Calculations on Cu6Sn5 (space group C2/c) (η′-phase structure, axes b < c < a, β = 98°, in shear on (110) along [-110], other stresses relaxed) with r2SCAN yield a bond distance r_Cu–Sn (bond with the largest elongation, shear strain 17.5%) of 3.039 Å, a bond distance r_Cu–Sn (bond with the largest elongation, shear strain 19.2%) of 3.154 Å, a bond distance r_Cu–Sn (bond with the largest elongation, shear strain 21%) of 3.305 Å and a bond distance r_Cu–Sn (bond with the largest elongation, shear strain 24.5%) of 3.829 Å.